Simulation summary

r²SCAN molecular dynamics predicts that the recoil ejection of AlF2 from the surface of rearranged form of amorphous Al2O3 with F (kick along the outward normal to the group AlF2 as a whole with ligands that it shared with its neighbours, which has 4 Al-O and 2 F-Al bonds to the surface and whose Al lies 2.99 Å below the highest atom, 1.11 nm² cell at 0 K, one trajectory after a recoil of 22.45 eV) (remark: a learned potential made the glass) has a kinetic energy of the AlF2 along the normal (at 6.69 fs) of 20.40 eV, a kinetic energy of the AlF2 along the normal (at 13.68 fs) of 16.97 eV, a kinetic energy of the AlF2 along the normal (at 20.86 fs) of 14.13 eV, a kinetic energy of the AlF2 along the normal (at 29.38 fs) of 11.85 eV, a kinetic energy of the AlF2 along the normal (at 37.49 fs) of 10.33 eV and a kinetic energy of the AlF2 along the normal (at 47.6 fs) of 8.68 eV.